- TiN(001)/m-ZrO2(010)/TiN(001) stack with 5.5 extra O atoms per nm², Zr atom (bonded to 6 O at 1.95 to 2.18 Å; 3.1 Å into the monoclinic ZrO2(010) from the electrode's outer plane) in a stack: LAK ΔSCF on r2SCAN geometries (remark: atoms' shifts narrowly missed their lab check; one small model of the interface; a final state screened by an electron from the metal, up to 1 eV under the poorly screened one; the oxide's binding energies are probably too high) Zr 3d BE shift vs. ZrF4(g) (solid from E_F, gas from E_vac) -9.22 eV